First-principles data

DFT-PBEsol gives Mg 5-mer on clean Ge(100) reconstructed p(2×2) with buckled dimers (lowest-energy structure found, unreacted with the surface) (remark: the same calculation in r2SCAN+rVV10 missed its lab check; an atom lies within the surface; may include a change of the surface itself; a larger cell may hold a lower, longer shape; the flat form isn't level) a detachment energy of one atom to an isolated adatom of 0.41 eV.

r²SCAN+rVV10//rev-vdW-DF2 predicts that TaH3Cp2 adsorbed on N-terminated ε-TaN(10-11) (remark: the same calculation in rev-vdW-DF2 missed its lab check on binding energies; an adsorbate's ring lies on the surface, and has nearly left its metal) has a Gibbs free energy change on adsorption (harmonic) at 200 °C and 10 Pa of -2.51 eV, a Gibbs free energy change on adsorption (harmonic) at 300 °C and 10 Pa of -2.22 eV and a Gibbs free energy change on adsorption (harmonic) at 400 °C and 10 Pa of -1.93 eV.

r²SCAN + one-dimensional multiphonon theory with HSE06 coupling gives a Si atom occupying a Hf lattice site paired with a Si atom occupying a Hf lattice site in monoclinic HfO$_2$ (P2$_1$/c) (μ$_{tot}$(q = 0) = 0 μB, μ$_{tot}$(q = -1) = 1 μB) (remark: one charge is never the lowest (negative U); one vibration describes it poorly; the host also self-traps holes; other routes probably dominate; such values missed their lab check badly, and real capture can be far faster) a direct multiphonon hole capture cross-section at 300 K, charge state -1 of 1.6e-24 cm².

detailed balance with unit sticking on optB88-vdW//rev-vdW-DF2 gives MeCpH adsorbed on Hf/N-terminated HfN(100) (MeCpH: 1-methylcyclopentadiene) (remark: the same calculation in rev-vdW-DF2 missed its lab check on binding energies) a log10(k$_{des}$/s⁻¹) at 200 °C of -1.6, a log10(k$_{des}$/s⁻¹) at 300 °C of 1.9 and a log10(k$_{des}$/s⁻¹) at 400 °C of 4.2.